First-principles data

Calculations on LaTaO<sub>4</sub> (lanthanum orthotantalate) in I-4m2 with PBE yield a ΔE<sub>f</sub> of -3.15 eV per atom.

Calculations on a 2D sheet of Ga<sub>2</sub>Hg<sub>2</sub>SSe<sub>3</sub> with PET-OMAD-S (machine-learned potential) yield a ΔE<sub>f</sub> of -0.12 eV per atom.

With SCAN, we obtain for CCrNTa in R3m (remark: doubtful: it includes the strain energy of another functional's geometry) a ΔE<sub>f</sub> of -0.69 eV per atom.

With PBE, we obtain for Ti3Ta2VN6 in Amm2 a ΔE<sub>f</sub> of -1.31 eV per atom.

Calculations on HfO<sub>6</sub>Pb<sub>2</sub>Ti in P4/mmm with r2SCAN (remark: doubtful: it includes the strain energy of another functional's geometry) yield a ΔE<sub>f</sub> of -2.68 eV per atom.

With PBEsol, we obtain for C<sub>2</sub>GePb<sub>3</sub> in P3m1 a ΔE<sub>f</sub> of 1.13 eV per atom.

Calculations on NiTi<sub>2</sub> in Fm-3m with PBEsol yield a ΔE<sub>f</sub> of 0.07 eV per atom. In experiments on NiTi2 (Fd-3m), the formation enthalpy is -83.68 kJ/mol (298 K).

Calculations on HgS<sub>2</sub>Zn in Cm with SevenNet-l3i5 (machine-learned potential) yield a ΔE<sub>f</sub> of -0.44 eV per atom.

Calculations on Ba<sub>2</sub>O<sub>6</sub>PbTi in P4/mmm with PBE yield a ΔE<sub>f</sub> of -2.33 eV per atom.

Calculations on O<sub>6</sub>SnSr<sub>2</sub>Ti in Pmm2 with rSCAN (remark: doubtful: it includes the strain energy of another functional's geometry) yield a ΔE<sub>f</sub> of -2.99 eV per atom.

Calculations on AlGa<sub>3</sub>In<sub>2</sub>Sb<sub>6</sub> in P3m1 with PBE yield a ΔE<sub>f</sub> of -0.13 eV per atom.

With PBE, we obtain for TiCr2Ta3C6 in P3 a ΔE<sub>f</sub> of 0.04 eV per atom.

With PET-OMat-S+D3(BJ) (machine-learned potential), we obtain for Ga3InAs3Sb in Cm a ΔE<sub>f</sub> of -0.19 eV per atom.

Calculations on Mo<sub>3</sub>NbSe<sub>4</sub>Te<sub>4</sub> in P3m1 with PET-OMat-S (machine-learned potential) (remark: doubtful: it includes the strain energy of another functional's geometry) yield a ΔE<sub>f</sub> of -0.47 eV per atom.

Calculations on Sc2InAlN4 in P2/m with SevenNet-l3i5 (machine-learned potential) yield a ΔE<sub>f</sub> of -1.10 eV per atom.

Calculations on In<sub>2</sub>N<sub>4</sub>ScY in R-3m with SCAN (remark: doubtful: it includes the strain energy of another functional's geometry) yield a ΔE<sub>f</sub> of -0.99 eV per atom.